Simulation summary

Nb$_{2}$CuAl$_{3}$ in R-3m by r2SCAN+rVV10 → shear modulus 129 GPa, Young's modulus 307 GPa
Ta$_{7}$W in R-3m by r2SCAN+rVV10 → volume 18 Å³/atom
VReO$_{4}$ in Cmmm by DFT-r2SCAN → largest atomic moment 1.10 μB, magnetisation 0.00 T, size of the spin polarisation at Fermi level 0.00 %, lead of parallel spins over the best other order -38 meV per magnetic atom
Sc2NiP in Amm2 by DFT-r2SCAN → formation energy -1.1 eV/atom
ordered Mg$_{0.25}$Zn$_{0.75}$S in P-43m by phonons at Γ and the response to a field (r2SCAN+rVV10) → static permittivity, as AMSET was given it 7.9, polar phonon's effective energy 45 meV
LuYO2(O2) in P3m1, (01-11) surface by r2SCAN+rVV10 → surface energy 0.5 J/m2
LaMgSnH in P4/nmm by DFT-r2SCAN → magnetic moment 0.0 μB/atom
cubic scandia in Ia-3 by an independent-particle absorption spectrum (r2SCAN, shifted to HSE06's gap) → theoretical height of the onset of absorption above the band gap 0.55 eV, birefringence at 589 nm 0.000, refractive index at 589 nm 2.01 [experiment: refractive index = 1.994 (at 589 nm)]